Calculations on one molybdenum atom on an unsupported, defect-free monolayer of 1H-WSe2 (as adsorbed) with r2SCAN+rVV10 yield a net atomic charge of Mo from Bader analysis of 0.33 e, an atomic moment of molybdenum by Hirshfeld analysis of 5.04 μB, a net spin magnetization of 6 μB and a nearest-neighbor Mo–Se distance of 2.85 Å.